Simulation summary

We ran transition-state theory on HSE06-D3(BJ)//r2SCAN+rVV10 with a CCSD(T) cluster correction on the etch step (*Si)3Si(CH3) + HCl(g) → (*Si)3SiCl + CH4(g) (HCl replacing CH3) on Si(111):CH3 (one CH3 bound to each first-layer Si) (supercell cross-section 1.15 nm²) (remark: r2SCAN+rVV10 missed its lab check on barriers; a lower path may exist) and found that its decadic logarithm of the barrier-crossing frequency per vacant site in s⁻¹ from the gas at 1 Torr and 25 °C is -35.4, its decadic logarithm of the barrier-crossing frequency per vacant site in s⁻¹ from the gas at 1 Torr and 250 °C is -18.6, its decadic logarithm of the barrier-crossing frequency per vacant site in s⁻¹ from the gas at 1 Torr and 600 °C is -9.6 and its log10 of the forward rate constant (s⁻¹) at 25 °C, starting from the adsorbed reactant is -28.5.

We ran transition-state theory on rev-vdW-DF2//r2SCAN+rVV10 on the reaction O-H* + SiMe2Cl2 → O-SiMe2Cl* + HCl (first ligand exchange) on amorphous SiO2 with 4.1 OH per nm² (1.45 nm² cell) (remark: r2SCAN+rVV10 missed its lab check on barriers; one patch of a glass that a learned potential made) and found that its log10 of the number of barrier crossings per second per free site from the gas at 1 Torr and 100 °C is -7.0, its log10 of the number of barrier crossings per second per free site from the gas at 1 Torr and 200 °C is -5.4, its log10 of the number of barrier crossings per second per free site from the gas at 1 Torr and 300 °C is -4.4, its log10 of the number of barrier crossings per second per free site from the gas at 1 Torr and 400 °C is -3.7, its log_10 k(100 °C) for barrier crossing by the adsorbed reactant (k in s⁻¹) is -5.5 and its log_10 k(200 °C) for barrier crossing by the adsorbed reactant (k in s⁻¹) is -1.9.

When the reaction Ga(CH3)3(g) + H* → Ga(CH3)2* + CH4(g) (exchange with a surface group; the two bonds swap partners) at a surface Ge atom on Ge(001)-(2×1)-H surface (periodic surface cell, 2.56 nm²) is calculated with transition-state theory on rev-vdW-DF2//r2SCAN+rVV10 (remark: not checked against measurements), the log10 of the number of barrier crossings per second per free site from the gas at 1 Torr, 300 °C is -3.2, the log10 of the number of barrier crossings per second per free site from the gas at 1 Torr, 400 °C is -2.6, the log10 of the number of barrier crossings per second per free site from the gas at 1 Torr, 500 °C is -2.1, the base-10 logarithm of the rate constant (s⁻¹) at 300 °C, with the adsorbed state as the initial state is 4.9, the base-10 logarithm of the rate constant (s⁻¹) at 400 °C, with the adsorbed state as the initial state is 5.9 and the base-10 logarithm of the rate constant (s⁻¹) at 500 °C, with the adsorbed state as the initial state is 6.7.